crystal	theory	remark	result
single germanium solute atom on a substitutional site 4.1 Å below the (111) surface of copper	r²SCAN+rVV10 on rescaled rev-vdW-DF2 geometries	the same calculation in rev-vdW-DF2 missed its lab check on pure metals	Ge_Cu defect formation energy with chemical potentials from solid Ge and solid Cu -0.01 eV
substitutional Cu atom in the top layer of Mo(110)	r²SCAN+rVV10 on rescaled rev-vdW-DF2 geometries	the same calculation in rev-vdW-DF2 missed its lab check on pure metals	Cu_Mo defect formation energy with chemical potentials from solid Cu and solid Mo 0.23 eV; impurity segregation energy, E(this site) − E(same site type 4.4 Å deep) -0.94 eV